With rev-vdW-DF2, we obtain for an ordered monolayer of the alcohol C12H26O (R-OH → RO* + ½ H2, R = dodecyl) on bare Rh(111) (4.02 molecules per nm², 1 per cell) a number of gauche defects in the tails of 0 per cell, a mean molecule–substrate bond count of 2 per molecule and a mean bonding distance between oxygen in the molecule and rhodium in the surface of 2.12 Å.

Calculations on an ordered monolayer of the phosphonic acid C10H6F17O3P (R-PO(OH)2 → RPO3H* + ½ H2, R = 1H,1H,2H,2H-perfluorodecyl) on bare θ-TaN(0001), ending in Ta (3.84 molecules per nm², 2 per cell) with rev-vdW-DF2 (remark: a head's P has sunk onto the metal, so it's no plain phosphonate; a packing that reacted further is lower, so the layer may not last; a proton has passed between the heads, so the equation gives their average form) yield a number of gauche defects in the tails of 1 per cell, a mean molecule–substrate bond count of 3 per molecule and a mean bonding distance between oxygen in the molecule and tantalum in the surface of 2.12 Å.

With rev-vdW-DF2, we obtain for an ordered monolayer of the sulfonic acid C8H18O3S (R-SO3H → RSO3* + H*, R = octyl, H* on a surface anion) on uncoated rutile-phase TiO₂(110) (grafting density 3.49 molecules/nm², 2 per simulation cell) (remark: sensitive to the slab's thickness) a number of gauche defects in the tails of 0 per cell, a mean molecule–substrate bond count of 1.5 per molecule and a mean bonding distance between oxygen in the molecule and titanium in the surface of 2.05 Å.

With rev-vdW-DF2, we obtain for an ordered monolayer of the phosphonic acid C4H11O3P (R-PO(OH)2 → RPO3H* + H*, R = butyl, H* on a surface anion) on bare rutile SnO2(110) (3.11 molecules per nm², 2 per cell) (remark: sensitive to the slab's thickness; a proton has passed between the heads, so the equation gives their average form) a number of gauche defects in the tails of 0 per cell, a mean molecule–substrate bond count of 1.5 per molecule and a mean bonding distance between oxygen in the molecule and tin in the surface of 2.10 Å.

Calculations on an ordered monolayer of the phosphonic acid C6H6F9O3P (R-PO(OH)2 → RPO3H* + ½ H2, R = 1H,1H,2H,2H-perfluorohexyl) on pristine (110) face of RuAl (grafting density 2.28 molecules/nm², 2 per simulation cell) with rev-vdW-DF2 (remark: r2SCAN+rVV10's magnetism here may be an artefact) yield a number of gauche defects in the tails of 0 per cell, a mean molecule–substrate bond count of 3.5 per molecule, a mean bonding distance between oxygen in the molecule and aluminum in the surface of 1.96 Å and a mean bonding distance between oxygen in the molecule and ruthenium in the surface of 2.42 Å.

Calculations on an ordered monolayer of the thiol C18H38S (R-SH → RS* + H*, R = octadecyl, H* on a surface anion) on bare RuO2(110) (5.1 molecules per nm², 2 per cell) with rev-vdW-DF2 (remark: r2SCAN+rVV10's magnetism here may be an artefact; without spin, though the layer may be magnetic) yield a number of gauche defects in the tails of 0 per cell, a mean molecule–substrate bond count of 1 per molecule and a mean bonding distance between sulfur in the molecule and ruthenium in the surface of 2.32 Å.

Calculations on an ordered monolayer of the alkyne C12H5F17 (R-C≡CH → RCC* + ½ H2, R = 1H,1H,2H,2H-perfluorodecyl) on clean cobalt (0001) surface (grafting density 2.72 molecules/nm², 1 per simulation cell) with rev-vdW-DF2 yield a number of gauche defects in the tails of 0 per cell, a mean molecule–substrate bond count of 6 per molecule and a mean bonding distance between carbon in the molecule and cobalt in the surface of 1.99 Å.

With rev-vdW-DF2, we obtain for an ordered monolayer of the thiol C4H10S (R-SH → RS* + H*, R = butyl, H* on a surface anion) on bare (001)-oriented monoclinic ZrO₂ surface (grafting density 3.73 molecules/nm², 1 per simulation cell) a number of gauche defects in the tails of 0 per cell, a mean molecule–substrate bond count of 2 per molecule and a mean bonding distance between sulfur in the molecule and zirconium in the surface of 2.72 Å.

Calculations on an ordered monolayer of the sulfonic acid C10H5F17O3S (R-SO3H → RSO3* + ½ H2, R = 1H,1H,2H,2H-perfluorodecyl) on clean tantalum (110) surface (grafting density 2.61 molecules/nm², 1 per simulation cell) with rev-vdW-DF2 yield a number of gauche defects in the tails of 0 per cell, a mean molecule–substrate bond count of 3 per molecule and a mean bonding distance between oxygen in the molecule and tantalum in the surface of 2.24 Å.

Calculations on an ordered monolayer of the sulfonic acid C8H18O3S (R-SO3H → RSO3* + H*, R = octyl, H* on a surface anion) on bare tetragonal SrTiO3(001), SrO-ended (grafting density 4.95 molecules/nm², 3 per simulation cell) with rev-vdW-DF2 yield a number of gauche defects in the tails of 0 per cell, a mean molecule–substrate bond count of 3.67 per molecule and a mean bonding distance between oxygen in the molecule and strontium in the surface of 2.70 Å.

With rev-vdW-DF2, we obtain for an ordered monolayer of the phosphonic acid C18H39O3P (R-PO(OH)2 → RPO3* + H2, R = octadecyl) on bare Pt(111) (3.75 molecules per nm², 1 per cell) a number of gauche defects in the tails of 0 per cell, a mean molecule–substrate bond count of 3 per molecule and a mean bonding distance between oxygen in the molecule and platinum in the surface of 2.08 Å.

With rev-vdW-DF2, we obtain for an ordered monolayer of the carboxylic acid C11H5F17O2 (R-COOH → RCOO* + ½ H2, R = 1H,1H,2H,2H-perfluorodecyl) on bare ZrN(100) (3.18 molecules per nm², 2 per cell) a number of gauche defects in the tails of 1 per cell, a mean molecule–substrate bond count of 2 per molecule and a mean bonding distance between oxygen in the molecule and zirconium in the surface of 2.22 Å.

Calculations on an ordered monolayer of the alcohol C4H10O (R-OH → RO* + ½ H2, R = butyl) on clean copper (100) surface (grafting density 3.94 molecules/nm², 1 per simulation cell) with rev-vdW-DF2 yield a number of gauche defects in the tails of 0 per cell, a mean molecule–substrate bond count of 4 per molecule and a mean bonding distance between oxygen in the molecule and copper in the surface of 2.17 Å.

Calculations on an ordered monolayer of the carboxylic acid C11H5F17O2 (R-COOH → RCOO* + ½ H2, R = 1H,1H,2H,2H-perfluorodecyl) on clean aluminum (111) surface (grafting density 3.63 molecules/nm², 1 per simulation cell) with rev-vdW-DF2 yield a number of gauche defects in the tails of 0 per cell, a mean molecule–substrate bond count of 2 per molecule and a mean bonding distance between oxygen in the molecule and aluminum in the surface of 1.93 Å.

With rev-vdW-DF2, we obtain for an ordered monolayer of the amine C18H39N (R-NH2 → RNH2*, R = octadecyl) on bare β-Mo2N(001) (5.54 molecules per nm², 1 per cell) (remark: r2SCAN+rVV10's magnetism here may be an artefact) a number of gauche defects in the tails of 0 per cell, a mean molecule–substrate bond count of 1 per molecule and a N(molecule)–Mo(surface) bond length of 2.30 Å.

With rev-vdW-DF2, we obtain for an ordered monolayer of the alcohol C10H5F17O (R-OH → RO* + ½ H2, R = 1H,1H,2H,2H-perfluorodecyl) on pristine (100) face of TiN (grafting density 2.8 molecules/nm², 1 per simulation cell) a number of gauche defects in the tails of 0 per cell, a mean molecule–substrate bond count of 1 per molecule and an O(molecule)–Ti(surface) bond length of 1.86 Å.

With rev-vdW-DF2, we obtain for an ordered monolayer of the carboxylic acid C12H24O2 (R-COOH → RCOO* + ½ H2, R = undecyl) on clean iridium (111) surface (grafting density 4.49 molecules/nm², 2 per simulation cell) a number of gauche defects in the tails of 0 per cell, a mean molecule–substrate bond count of 2 per molecule and a mean bonding distance between oxygen in the molecule and iridium in the surface of 2.11 Å.

Calculations on an ordered monolayer of the alkene C8H7F9 (Ge-H* + R-CH=CH2 → Ge-CH2CH2R*, R = 1H,1H,2H,2H-perfluorohexyl) on Ge(100)-(2×1):H with one H per dimer Ge (grafting density 3.13 molecules/nm², 2 per simulation cell) with rev-vdW-DF2 yield a number of gauche defects in the tails of 0 per cell, a mean molecule–substrate bond count of 1 per molecule and a mean bonding distance between carbon in the molecule and germanium in the surface of 2.00 Å.

Calculations on an ordered monolayer of the amine C4H11N (R-NH2 → RNH2*, R = butyl) on clean gold (111) surface (grafting density 5.49 molecules/nm², 2 per simulation cell) with rev-vdW-DF2 (remark: without the herringbone reconstruction; not every molecule is bonded to the surface) yield a number of gauche defects in the tails of 0 per cell, a mean molecule–substrate bond count of 0.5 per molecule and a N(molecule)–Au(surface) bond length of 2.38 Å.

Calculations on an ordered monolayer of the carboxylic acid C7H5F9O2 (R-COOH → RCOO* + ½ H2, R = 1H,1H,2H,2H-perfluorohexyl) on bare W(110) (2.83 molecules per nm², 1 per cell) with rev-vdW-DF2 (remark: a carboxylate has bent over, and binds through its carbon too) yield a number of gauche defects in the tails of 0 per cell, a mean molecule–substrate bond count of 6 per molecule, a mean bonding distance between oxygen in the molecule and tungsten in the surface of 2.18 Å and a mean bonding distance between carbon in the molecule and tungsten in the surface of 2.48 Å.

Calculations on an ordered monolayer of the alcohol C18H38O (R-OH → RO* + H*, R = octadecyl, H* on a surface anion) on pristine (101̄0) face of AlN (grafting density 4.32 molecules/nm², 2 per simulation cell) with rev-vdW-DF2 yield a number of gauche defects in the tails of 0 per cell, a mean molecule–substrate bond count of 1 per molecule and a mean bonding distance between oxygen in the molecule and aluminum in the surface of 1.75 Å.

Calculations on an ordered monolayer of the alkyne C20H38 (R-C≡CH → RCC* + ½ H2, R = octadecyl) on clean silver (111) surface (grafting density 3.97 molecules/nm², 2 per simulation cell) with rev-vdW-DF2 yield a number of gauche defects in the tails of 0 per cell, a mean molecule–substrate bond count of 3 per molecule and a mean bonding distance between carbon in the molecule and silver in the surface of 2.30 Å.

With rev-vdW-DF2, we obtain for an ordered monolayer of the thiol C10H5F17S (R-SH → RS* + ½ H2, R = 1H,1H,2H,2H-perfluorodecyl) on clean niobium (110) surface (grafting density 2.61 molecules/nm², 1 per simulation cell) a number of gauche defects in the tails of 1 per cell, a mean molecule–substrate bond count of 4 per molecule and a mean bonding distance between sulfur in the molecule and niobium in the surface of 2.60 Å.

Calculations on an ordered monolayer of the alcohol C10H5F17O (R-OH → RO* + ½ H2, R = 1H,1H,2H,2H-perfluorodecyl) on clean molybdenum (110) surface (grafting density 2.86 molecules/nm², 1 per simulation cell) with rev-vdW-DF2 yield a number of gauche defects in the tails of 0 per cell, a mean molecule–substrate bond count of 3 per molecule and a mean bonding distance between oxygen in the molecule and molybdenum in the surface of 2.21 Å.

Calculations on an ordered monolayer of the alcohol C18H38O (R-OH → RO* + H*, R = octadecyl, H* on a surface anion) on clean wurtzite ZnO(101̄0) (grafting density 4.47 molecules/nm², 3 per simulation cell) with rev-vdW-DF2 (remark: protons moved, so the layer isn't quite the equation's product) yield a number of gauche defects in the tails of 0 per cell, a mean molecule–substrate bond count of 1 per molecule and a mean bonding distance between oxygen in the molecule and zinc in the surface of 1.97 Å.

Calculations on an ordered monolayer of the phosphonic acid C11H26NO3P (R-PO(OH)2 → RPO3H* + H*, R = 11-aminoundecyl, H* on a surface anion) on bare (001)-oriented monoclinic HfO₂ surface (grafting density 2.53 molecules/nm², 2 per simulation cell) with rev-vdW-DF2 (remark: protons moved, so the layer isn't quite the equation's product; includes a rearrangement of the surface) yield a number of gauche defects in the tails of 0 per cell, a mean molecule–substrate bond count of 4 per molecule and a mean bonding distance between oxygen in the molecule and hafnium in the surface of 2.25 Å.